Relaxed structures from a DFT study of the gas-phase protolysis Ga(CH3O)F2 + CH3OH → Ga(CH3O)2F + HF

They can include metastable forms and fragments. Learned potentials proposed many of the starting structures.

The reactants' complex (2 C, 2 F, 1 Ga, 7 H and 2 O atoms, singlet), relaxed in ωB97X-D3(BJ):
14
pbc="F F F"
Ga -0.691 0.543 0.332
C -1.623 -0.346 -2.164
H -2.429 -0.867 -1.616
H -1.301 -0.994 -2.996
H -2.046 0.578 -2.6
O -0.504 -0.066 -1.342
F -0.034 2.113 0.798
F -2.086 0.033 1.273
C 1.971 0.029 1.671
H 2.694 -0.751 1.948
H 2.445 0.818 1.072
H 1.532 0.472 2.572
O 0.881 -0.579 0.939
H 1.191 -0.983 0.114
